Simulation summary

Within DFT (PBEsol), Hf2C (R-3m) is found to have a DOS within ~0.2 eV of E_F of 0.548 states/eV per atom and an average electron speed at the Fermi level of 3.945 10⁵ m/s.
The Pb_{Zn} defect (site 3 of 3) in wadsleyite-type Zn2SiO4 (on 1 of 8 sublattice sites) was studied in r2SCAN meta-GGA, where its substitutional energy equals 2.8 eV.